[PBE] rock-salt RbH (remark: doubtful: the differences between the cells may be largely numerical noise or rounding): electron effective mass m* = 0.48 m_0
[LDA] GeCO4 (#5): electron effective mass m* = 0.58 m_0
[r2SCAN] InGaO3 (#148), [1-100]–[11-20] shear strain: +2.25%: electron effective mass m* = 0.20 m_0
[PBE] CaHgZn2S4 (#156): electron effective mass m* = 0.16 m_0
[PW91] PbBi2Se4, two-dimensional crystal: electron effective mass m* = 0.11 m_0
[MS2] Y2AlBN4 (#6): electron effective mass m* = 0.52 m_0
[revPBE] Sr3Hf2PbO9 (#164): electron effective mass m* = 0.49 m_0
[PBEsol] BaSnS2 (R-3m): electron effective mass m* = 0.27 m_0
[PBEsol] SnGeSi2O8 (P1): electron effective mass m* = 0.62 m_0
[PBEsol] YScGa2O6 (#14), ε_biax = -2% in the (001) plane: electron effective mass m* = 0.39 m_0
[PBE+D3(BJ)] La3AgSiS7 (#173), -1.5% biaxial (0001) strain at constant perpendicular cell length: electron effective mass m* = 0.91 m_0
[PBE] PbZnSeTe (#160): electron effective mass m* = 0.46 m_0
[PBEsol] HfSi3O8 (#12), in the unit cell of GeSi3O8: electron effective mass m* = 0.85 m_0
[PBE] MgSnZn2O4 (#156): electron effective mass m* = 0.52 m_0
[LAK] Ga3PAs2 (P63mc), +1.6% biaxial strain in the (10-10) plane: electron effective mass m* = 0.32 m_0
[GLLB-SC] GaAlO3 (#146): electron effective mass m* = 0.38 m_0
[PBE] V3GeTe5Se (#42), [010]–[001] shear strain: +3%: electron effective mass m* = 0.50 m_0
[PBEsol] SrCaAsI (#25): electron effective mass m* = 0.27 m_0
[PBEsol] Sr3HfSnO7 (I4mm), +2.25% biaxial strain in the (001) plane, other dimensions held: electron effective mass m* = 0.44 m_0
[PBE] CsSnClIBr (#123), uniaxially strained by +2.4% along [100], zero transverse strain: electron effective mass m* = 0.13 m_0
[r2SCAN] Mg2HfZrO6 (#123): electron effective mass m* = 0.30 m_0
[PBEsol] BaSrTi2O6 (P4/mmm), +4.5% shear strain between [110] and [001] (remark: doubtful: the result may have an error that comes from the set-up or the analysis): electron effective mass m* = 0.56 m_0
[WC] InGaAl2AsP2Sb (#6), [001]–[010] shear strain: +0.75% (remark: doubtful: the gap is so narrow that the bands may be inverted): electron effective mass m* = 0.12 m_0
[PBE] HfZr2MoO8 (#115) (remark: doubtful): electron effective mass m* = 1.36 m_0
[PBE] epsilon-Ag2V4O11, uniaxially strained by +3% along [001], zero transverse strain (remark: doubtful): electron effective mass m* = 1.51 m_0
[PBE+D3(BJ)] Cs2SnPbCl3Br3 (Pm), at 4.5 GPa: electron effective mass m* = 0.25 m_0
[PBEsol] GeTiO4 (P63) (remark: doubtful): electron effective mass m* = 3.38 m_0
[LDA] ZnO: electron effective mass m* = 0.15 m_0 [expt.: electron mass 0.28 m_e (density-of-states)]
[PBE] InAlO3 (R3c), on the lattice of ScAlO3: electron effective mass m* = 0.30 m_0
[PBE] PbSnS3 (R3m) (remark: doubtful: the gap is so narrow that the bands may be inverted): electron effective mass m* = 0.55 m_0
[LDA] HgTiO2Cl2 (#25): electron effective mass m* = 0.63 m_0
[PBE] SnSiC2 (P63mc): electron effective mass m* = 0.32 m_0